Computed values

formula  symmetry  theory  result
YSc2P3  P-3m1  r2SCAN meta-GGA  nearest-neighbour bond length d(Sc–P) 2.68 Å; nearest-neighbour bond length d(Y–P) 2.80 Å
Tl<sub>3</sub>Bi<sub>2</sub>CrTe<sub>6</sub>  C2/m  HSE06 hybrid DFT  calculated E<sub>gap</sub> 0.09 eV
CaAuGaAl  Amm2  r2SCAN meta-GGA  Fermi-level density of states g(E<sub>F</sub>) in the presence of SOC 0.27 per eV per atom
Ba<sub>2</sub>NpS<sub>4</sub>  Pbam  HSE06 hybrid DFT  calculated smallest direct gap 2.47 eV
Mn3CrO6  P1  r2SCAN+U  elastic constant C<sub>11</sub> 331 GPa; elastic constant C<sub>12</sub> 156 GPa; elastic constant C<sub>13</sub> 133 GPa; elastic constant C<sub>22</sub> 298 GPa; elastic constant C<sub>23</sub> 128 GPa; elastic constant C<sub>33</sub> 285 GPa
FrCuAu2S2  C2/m  HSE06 hybrid DFT  calculated E<sub>gap</sub> 2.09 eV
PtCuAl2  Fm-3m  r2SCAN meta-GGA  elastic shear modulus 45.1 GPa; Young's modulus 124 GPa; Poisson's ratio ν 0.38; density ρ 9.49 g/cm^3; bulk modulus (K) 173 GPa; universal anisotropic index 9.1
La2SnSi  P21/m  r2SCAN meta-GGA  nearest-neighbour bond length d(Sn–Si) 2.79 Å; nearest-neighbour bond length d(La–Si) 3.17 Å
YTi<sub>2</sub>TaO<sub>8</sub>  C2/m  r2SCAN meta-GGA  energy above hull (E<sub>hull</sub>) 98 meV per atom; E<sub>coh</sub> 7.03 eV/atom; density ρ 5.73 g/cm^3; SOC-corrected formation energy -3.348 eV/atom
Zr<sub>2</sub>TiNi<sub>2</sub>Pd<sub>2</sub>As<sub>4</sub>  Pm  r2SCAN meta-GGA  4d-projected electron count per Zr site in the occupied bands 3.1; Zr 4d-band center vs. E<sub>F</sub> (occupied states) -2.95 eV; 3d-projected electron count per Ti site in the occupied bands 2.9; Ti 3d-band center vs. E<sub>F</sub> (occupied states) -2.24 eV; 3d-projected electron count per Ni site in the occupied bands 8.9; Ni 3d-band center vs. E<sub>F</sub> (occupied states) -1.99 eV
CsAgBiF<sub>6</sub>  P1  r2SCAN meta-GGA  nearest-neighbour bond length d(Ag–F) 2.05 Å; nearest-neighbour bond length d(Bi–F) 2.10 Å; nearest-neighbour bond length d(Cs–F) 2.89 Å
NpH3  Cmc21  r2SCAN meta-GGA  electron effective mass along the c axis 0.81 m_e; m<sub>e</sub>* along b 1.8 m_e; a-axis electron effective mass 3.0 m_e
CaNi<sub>2</sub>Ge  Pmmn  r2SCAN meta-GGA  nearest-neighbour bond length d(Ni–Ge) 2.37 Å; nearest-neighbour bond length d(Ca–Ni) 2.85 Å
Rh<sub>2</sub>PdSb  P4/mmm  r2SCAN meta-GGA  absorption cross section per particle volume (C<sub>abs</sub>/V) for a small sphere immersed in water, 400 to 700 nm 9.8 μm²/μm³; absorption cross section per particle volume (C<sub>abs</sub>/V) for a small sphere immersed in water, 700 to 1350 nm 2.3 μm²/μm³
Rb<sub>2</sub>AgPSe<sub>4</sub>  P-1  r2SCAN+rVV10 shifted to the HSE06 gap  index of refraction at 30° to the b-axis for a wavelength of 589 nm 2.35; RI at 589 nm (49° from the c axis) 2.37; refractive index n at 19° from [100] (λ = 589 nm) 2.47
Y<sub>2</sub>Mg<sub>3</sub>  P4/mmm  r2SCAN meta-GGA  relative change in magnetic moment per unit volumetric strain, (dM/M)/(dV/V) 0.06; bulk modulus (K) 42.6 GPa
strontium magnesium tetrafluoride  Cmc2<sub>1</sub>  r2SCAN meta-GGA  2p-projected electron count per F site in the occupied bands 5.8; fluorine 2p band centre (filled states only, valence band top at zero) -1.14 eV
ZrTa4S8  P63/mmc  r2SCAN meta-GGA  reflection dip wavelength λ<sub>dip</sub> 420 nm; dip reflectance 32 %
(NH<sub>4</sub>)<sub>2</sub>NaVF<sub>6</sub>  C2/m  r2SCAN+U  net spin moment 0.11 Bohr magnetons per atom
C<sub>10</sub>H<sub>11</sub>F<sub>3</sub>O<sub>2</sub>S  P2<sub>1</sub>  r2SCAN+rVV10  energy separation between the two highest valence bands 0.12 eV
RbH3Cl4  R-3c  r2SCAN meta-GGA  principal component of the electric field gradient at the rubidium site -1.87 ×10²¹ V/m²; Rb-site field-gradient asymmetry parameter 0.00; magnitude of C<sub>Q</sub>(Rb) 6.05 MHz; highest Rb NQR frequency 3.02 MHz; principal component of the electric field gradient at the hydrogen site 1.59 ×10²¹ V/m²; H-site field-gradient asymmetry parameter 0.02
La<sub>6</sub>Zn<sub>5</sub>Sn  Cmmm  r2SCAN meta-GGA  R at λ = 450 nm 53 %; R at λ = 550 nm 61 %; R at λ = 633 nm 60 %; R at λ = 650 nm 60 %
CoV<sub>2</sub>F<sub>9</sub>  C2  r2SCAN+U  density ρ 3.20 g/cm^3
Zr<sub>2</sub>Pt<sub>9</sub>Zn  P4/mmm  r2SCAN meta-GGA  principal component of the electric field gradient at the zirconium site -0.33 ×10²¹ V/m²; Zr-site field-gradient asymmetry parameter 0.00; magnitude of C<sub>Q</sub>(Zr) 1.42 MHz; highest Zr NQR frequency 0.426 MHz; principal component of the electric field gradient at the zinc site 0.43 ×10²¹ V/m²; Zn-site field-gradient asymmetry parameter 0.00